Simulation summary

tetragonal YCuBi2 [No. 129] was studied in r2SCAN, where its density equals 9.60 g/cm^3, its decomposition energy (negative if stable) equals 97 meV/atom, its energy of cohesion equals 3.61 eV per atom and its DOS at the Fermi level equals 0.27 per eV per atom.
trigonal CsCo2Cl5 [No. 157] was studied in r²SCAN+U+rVV10, where its density equals 3.27 g/cm^3 and its decomposition energy (negative if stable) equals 45 meV/atom.
hexagonal PF5 [No. 194] was studied in r²SCAN+D4, where its density equals 2.70 g/cm^3 and its decomposition energy (negative if stable) equals -507 meV/atom.
Within PBE, cubic CuCr2Te4 [No. 227] is found to have a density of 6.39 g/cm^3, a decomposition energy (negative if stable) of -30 meV/atom, an energy of cohesion of 3.27 eV per atom and a DOS at the Fermi level of 0.40 per eV per atom. In experiments on it, the density is 6.67 g/cm³ (spinel).